Calculations on the He_i defect in hexagonal NaU2Hf4P7 (space group P-6m2) with r²SCAN yield a single-atom helium binding energy in the host of -0.54 eV, a relaxation volume of one He interstitial of 5.5 Å³ and a net spin moment change of the simulation cell after inserting one helium atom of 0.00 Bohr magnetons.